Simulation summary

In experiments on Al3Ta (phase not stated), the work function is 3 eV (1500 K, approximate).
Q: What does optB88-vdW//rev-vdW-DF2 give for the (2 1 3) surface plane of Al₃Ta (I4/mmm) (outer planes as cut: Al/Ta/Al/Al at depths of 0.0/0.4/0.7/1.1 Å, axes: 3.8 × 3.8 × 8.6 Å) (remark: not checked against measurements)?
A: The electron work function is 4.45 eV.

Q: What does RPBE//rev-vdW-DF2 give for the (100) surface of Al3Sc (Pm-3m) (outer planes as cut: Al2/AlSc/Al2/AlSc at depths of 0.0/2.0/4.1/6.1 Å) (remark: not checked against measurements)?
A: The electron work function is 4.24 eV.